First-principles data

SiO₂ layer on the (001) surface of silicon, Si atom (bonded to 1 Cl at 2.06 Å and 3 Si at 2.32 to 2.41 Å; bonded to the added Cl; 0.8 Å into the Si from the interface) at a Si dangling bond (backed by three Si, a model of the Pb1 centre) with added Cl (charge 0; at the interface) in a stack by r²SCAN ΔSCF on HSE06 geometries (remark: atoms' shifts narrowly missed their lab check; one small model of the interface; the frozen core made Si's shifts 12% too large in test molecules) => Si 2p core-level shift relative to the same atom in the defect-free structure 0.68 eV